Calculated properties

KCuTe, (11-20) thin film, about 11 Å thick (on the ordered crystal's own axes), with Cs for the outermost K by HSE → calculated smallest direct gap 2.290 eV